We ran HSE06 on Te at the Se position (Te_Se) in AgAlSnSe4 [#82] (1 of 20 replaced) and found that its unit-cell edge length a is 6.036 Å, its unit-cell parameter c is 10.78 Å, its mean distance between the dopant and its 3 nearest neighbours is 2.710 Å and its volume change per atom is 1.164 %.